First-principles data

At the HSEsol level, YSc₃Al₂N₆ (yttrium scandium aluminum nitride) [C2] (+2% biaxial strain in the (001) plane, other dimensions held) (remark: doubtful: the step to a band edge, which was taken from another method's bands, may not hold here) shows a calculated E_gap of 1.58 eV.
At the HSE06@PBE level, Hg4SnGeSe8 [C2] shows a calculated E_gap of 0.98 eV.